harmonic transition-state theory on optB88-vdW//rev-vdW-DF2 gives the reaction Ru(dmbd)(CO)3* → Ru(dmbd)(CO)2* + CO* on Ru(10-15) (dmbd: 2,3-dimethylbutadiene) (remark: the same calculation in rev-vdW-DF2 missed its lab check on barriers; a bond is so stretched that an adsorbate may be little more than its pieces; it probably has a faster way to split) a log10 k_b (s⁻¹ per site, unit coverages) at 300 °C of -7.3.
ωB97M-V//ωB97X-D3(BJ) gives electron-impact ion-pair formation from gas-phase OsOCl giving OsO⁺ and Cl⁻ (remark: not checked against measurements; a ground state's spin is unsure) a thermodynamic energy threshold E_thr at 0 K of 10.00 eV.
r2SCAN meta-GGA predicts that an O atom (neighbours Ga at 1.98 Å (which has 5 O), In at 2.08 Å (4 O), In at 2.16 Å (6 O), In at 2.32 Å (7 O); 4.0 Å from the defect) at an O vacancy (charge +2; the missing O was bonded to 1 In, 2 Ga and 1 Zn; nearest metals Ga at 2.2 Å, Ga at 2.2 Å, In at 2.3 Å, Zn at 2.7 Å and In at 3.3 Å) in amorphous InGaZnO4 (remark: such values missed their lab check; a learned potential made the glass; the sign means little, as η is near 1) has a ¹⁷O QCC (C_Q) of 1.76 MHz and an asymmetry parameter of the nuclear quadrupole interaction of 0.98.
HSE06 ΔSCF gives an O atom (bonded to 4 Hf at 2.09 to 2.51 Å; 1.9 Å into the amorphous HfO2 from the interface) in a stack of non-crystalline HfO₂ layer over a non-crystalline In₃GaZn₂O₈ underlayer (remark: atoms' shifts narrowly missed their lab check; one small model of the interface; includes this model's interface dipole) an O 1s core-level shift with respect to the mean binding energy in the a-In₃GaZn₂O₈ interior of -0.04 eV.
PBEsol ΔSCF on r²SCAN+rVV10 geometries predicts that a C atom (bonded to H, 2 C and Zr) of intact adsorbed ZrCp(NMe2)3 on clean α-Al₂O₃(0001) slab (adsorbate coverage of 0.73 per nm²) (remark: not checked against measurements; partly dissociated, with a bond stretched by over 18%; at best metastable, as a reacted form is lower) has a core-level C 1s binding-energy shift (relative to C bonded to H, 2 C and Zr in gaseous ZrCp(NMe2)3) of -0.44 eV.
rev-vdW-DF2//r²SCAN+rVV10 predicts that the reaction SiMe3(NMe2) → C5H14NSi* + H* (by C-H scission; SiMe3(NMe2) = (dimethylamino)trimethylsilane) on clean molybdenum (110) surface (slab cell with a surface area of 1.12 nm²) (remark: not checked against measurements) has a reaction energy before product desorption, relative to the separated reactants, with the surface annealed of -2.03 eV.
PBE0-D3(BJ) on r²SCAN+rVV10 geometries gives the reaction Si-CH3 + HCl → Si-Cl + CH4 of one molecule with one Si-CH3 bond in amorphous carbon-doped silicon oxide (SiCOH) with a methyl/Si molar ratio of unity (represented by Si₂₂C₂₂O₃₃H₆₆) (at a typical Si–C linkage of 1.84 Å, target Si bonded to 3 O and 1 C, leaving C to 3 H and 1 Si, with Si–C–X angles of 109°, 112° and 112°) (remark: barely checked against measurements; the glass is a bond-switching model; probably about 0.2 eV too low, to judge by coupled cluster on molecules) a transition-state energy relative to the gas-phase molecule and pristine glass of 1.71 eV and an energy barrier relative to the most stable pre-reaction complex at the bond of 2.20 eV.
harmonic transition-state theory on optB88-vdW//rev-vdW-DF2 predicts that the H-elimination step cyclo[C(CHCH₃)CHCHCHCH]* → cyclo[C(CHCH₂)CHCHCHCH]* + H* on an Rh(111) slab (remark: the same calculation in rev-vdW-DF2 missed its lab check on barriers) has a log10(k_f/s⁻¹) at 200 °C of 6.2, a log10(k_f/s⁻¹) at 300 °C of 7.4, a log10(k_f/s⁻¹) at 400 °C of 8.2, a log10 k_b (s⁻¹ per site, unit coverages) at 300 °C of 6.4 and a log10 of the reaction probability per gas-surface collision at 300 °C of 0.0.
HSE06 on r²SCAN geometries predicts that an O atom (bonded to 2 In, 1 Ga and 1 Zn at 1.90 to 2.25 Å) in amorphous In-Ga-Zn oxide (In:Ga:Zn = 1:1:2) (defect-free, quenched sample 1) (remark: such values missed their lab check; a learned potential made the glass) has a ¹⁷O QCC (C_Q) of 4.19 MHz.
ωB97M-V without VV10//ωB97X-D3(BJ) gives gaseous SnCl4(py) (name: tetrachloro(pyridine)tin) (remark: not checked against measurements) a static isotropic electronic polarizability α_iso of 23.4 Å3.
DFT (PBEsol) predicts that the band of the Ge-S stretch of SH bonded to Ge (mixed with the motion of the slab's own bonds; 4 modes per cell) on Ge(100)-2×1 saturated with one SH and one H per dimer (SH groups aligned on one side of the row) (A_cell = 1.3 nm²) has a mean length of the bonds involved in the stretch of 2.249 Å.
r2SCAN meta-GGA gives silica (space group P3₁21) (α-quartz type, under purely uniaxial tensile stress along [21̄1̄0]) (remark: past the peak, where the crystal may have given way; past the first instability in r2SCAN) a strain perpendicular to both the pulling direction and [011̄0] at 36.9% axial extension of -11.4 %.
r2SCAN meta-GGA predicts that an O atom (bonded to 1 In, 1 Ga and 1 Zn; 2.93 Å from the defect) at an O vacancy holding two H (charge +2; as one H on metal and a hydroxyl; the missing O was bonded to 4 In; nearest metals In at 2.0 Å, In at 2.3 Å, In at 2.4 Å, In at 2.7 Å and In at 3.6 Å) in amorphous mixed oxide of indium, gallium and zinc in the atomic proportions 2:1:1 (remark: such values missed their lab check; a learned potential made the glass) has a ¹⁷O QCC (C_Q) of 2.29 MHz and an asymmetry parameter of the nuclear quadrupole interaction of 0.62.
RPBE + transition-state theory with r²SCAN vibrations gives Al_W-V_W pair in Al₅W (space group P6₃22) (remark: the same calculation in r2SCAN missed its lab check on diffusion in compounds; its lowest form is Al vacancy plus 2 × Al on W's site) a log₁₀(D_d / cm² s⁻¹) of the defect itself at 300 °C, perpendicular to the c axis of -37.0.
r2SCAN meta-GGA gives the In vacancy at the perfect screw dislocation in InP (space group F-43m) (Burgers vector 1/2⟨110⟩, line along ⟨110⟩, core structure: glide set, reconstructed with a double period, one defect per 16.7 Å of line) (remark: this method missed its lab check in Si; a neighbour fills the vacancy at the core or in the bulk) a dislocation binding energy of the defect with charge +1, positive if attractive of 1.55 eV and a dislocation binding energy of the defect with charge 0, positive if attractive of 1.53 eV.
r²SCAN on r²SCAN+rVV10 geometries gives a free-standing (111) slab of monoclinic (P21/c) Hf₀.₅Zr₀.₅O₂ with 5 cation layers (alternating Hf/Zr planes, under -1.5% in-plane biaxial strain, no adsorbates) (remark: not checked against measurements) a surface energy (mean of both faces, relative to the equally strained crystal) of 1.4 J/m^2, an energy difference ΔE relative to the undeformed monoclinic (P21/c) bulk crystal of 424.3 meV per cation, a ΔE_bulk of the parent crystal at the same strain vs. the strain-free m-phase (P21/c) of 23.5 meV per cation and an unsigned vacuum potential jump ΔV_vac between opposite faces of 0.03 eV.